First-principles data

When a neutral Pb vacancy (V_Pb) in MgPb₂SnSe₄ (P1̄, no. 2) (32-atom cell, from the pure elements) is calculated with r2SCAN+rVV10+SOC (remark: doubtful: it includes the strain energy of another functional's geometry), the defect formation energy is 1.38 eV.

We ran SevenNet-0 (machine-learned potential) on a neutral Cs vacancy (V_Cs) in CsNa₂SbSe₄ (I4̄2m, no. 121) (32-atom cell, from the pure elements) and found that its defect formation energy is 3.08 eV.

When a neutral Nb vacancy (V_Nb) (site 1 of 2) in niobium gallium carbide (R3m, no. 160) (28-atom cell, from the pure elements) is calculated with MS-PBEl (remark: doubtful: it includes the strain energy of another functional's geometry), the defect formation energy is 3.68 eV.

We ran PET-MAD-S 1.6 (machine-learned potential) on a neutral Ga vacancy (V_Ga) in Ta₅GaB₂ (Fmmm, no. 69) (32-atom cell, from the pure elements) and found that its defect formation energy is 3.22 eV.

We ran r2SCAN+D3(BJ) on a neutral S vacancy (V_S) (next to 2 Sn and 1 Ti) in HfTi₂SnS₈ (P2/m, no. 10) (24-atom cell, from the pure elements) and found that its defect formation energy is 1.79 eV.

We ran TM on a neutral Zr self-interstitial (Zrᵢ) in Zr₂NiAl₈ (P4/mmm, no. 123) (44-atom cell, from the pure elements) (remark: doubtful: it includes the strain energy of another functional's geometry) and found that its defect formation energy is -0.63 eV.

We ran HSE06 on a neutral Cu-on-Mg antisite in MgPtCu4 (F-43m) (24-atom cell, from the pure elements) (remark: doubtful: it includes the strain energy of another functional's geometry) and found that its defect formation energy is 1.35 eV.

We ran HSE06 on a neutral Zr vacancy in ZrPd2Sb (P63/mmc) (32-atom cell, from the pure elements) (remark: doubtful: it includes the strain energy of another functional's geometry) and found that its defect formation energy is 3.35 eV.

We ran BLYP on a neutral O vacancy (V_O) (site 2 of 3) in Ag₂P₂O₇ (C2/m, no. 12) (33-atom cell, from the pure elements) (remark: doubtful: it includes the strain energy of another functional's geometry) and found that its defect formation energy is 2.31 eV.

We ran HSE06 on a neutral K vacancy (V_K) (8-fold site) in K₂P₃ (Fddd, no. 70) (40-atom cell, P-rich) (remark: doubtful: it includes the strain energy of another functional's geometry) and found that its defect formation energy is 0.81 eV.

We ran AM05 on a neutral Cu-on-Co antisite in CoCuAl (P21/m) (24-atom cell, from the pure elements) (remark: doubtful: it includes the strain energy of another functional's geometry) and found that its defect formation energy is -0.19 eV.

We ran r2SCAN on a neutral Se vacancy (V_Se) in Cu₂GeSeTe₂ (Cmc2₁, no. 36) (36-atom cell, from the pure elements) and found that its defect formation energy is 1.52 eV.

We ran PET-OMat-S (machine-learned potential) on a neutral Ni vacancy (V_Ni) (site 2 of 2) in FePdNi₆ (P6̄m2, no. 187) (24-atom cell, from the pure elements) and found that its defect formation energy is 1.38 eV.

We ran OFR2 on a neutral Al vacancy (V_Al) (site 1 of 6) in Ir₃RhAl₆ (P3m1, no. 156) (30-atom cell, from the pure elements) and found that its defect formation energy is 3.29 eV.

We ran PBEsol on a neutral Sn self-interstitial (Snᵢ) in ZnSn₂ (Fm3̄m, no. 225) (24-atom cell, Sn-rich) (remark: doubtful) and found that its defect formation energy is 1.43 eV.

We ran r2SCAN on neutral interstitial H (Hᵢ) in BC8 elemental silicon (32-atom cell, from the pure elements) (remark: doubtful: it includes the strain energy of another functional's geometry) and found that its defect formation energy is 0.82 eV.

When a neutral Cu-on-Bi antisite in Pd9CuBi2 (P4/mmm) (24-atom cell, from the pure elements) is calculated with MACE-MPA-0 (machine-learned potential), the defect formation energy is 1.13 eV.

When a neutral Be-on-Mo antisite defect (Be_Mo) in Be₁₂Mo (I4/mmm, no. 139) (52-atom cell, Mo-rich) is calculated with mBEEF (remark: doubtful: it includes the strain energy of another functional's geometry), the defect formation energy is 2.80 eV.

When a neutral Zn vacancy (next to 3 Se and 1 Te) in Cd4Zn2Se5Te (Cm) (36-atom cell, from the pure elements) is calculated with r2SCAN+D4 (remark: doubtful: it includes the strain energy of another functional's geometry), the defect formation energy is 3.47 eV.

We ran PBEsol on a neutral Al vacancy (V_Al) (site 5 of 7) in Ti₅Al₁₁ (P4mm, no. 99) (32-atom cell, Ti-rich) and found that its defect formation energy is 1.90 eV.

We ran PBEsol on a neutral Nb vacancy (V_Nb) in Ti₄NbCN₄ (R3m, no. 160) (40-atom cell, from the pure elements) (remark: doubtful) and found that its defect formation energy is 1.84 eV.

When neutral interstitial He (Heᵢ) in NaCaLuH₆ (P6̄, no. 174) (27-atom cell, from the pure elements) is calculated with r2SCAN, the defect formation energy is 0.77 eV.

When a neutral P vacancy (V_P) (site 3 of 3) in ordered InP₀.₇₅Sb₀.₂₅ (R3m, no. 160) (32-atom cell, from the pure elements) is calculated with PBEsol, the defect formation energy is 1.49 eV.

When neutral interstitial H (Hᵢ) in Ba₇BiSb₂O₂ (I4/mmm, no. 139) (24-atom cell, from the pure elements) is calculated with r2SCAN, the defect formation energy is -0.57 eV.